DFT results

| Formula | Symmetry | Theory | Calculated band gap [eV] |
|---|---|---|---|
| RaAg2GeSe4 | I222, no. 23 | HSE06 hybrid DFT | 1.10 |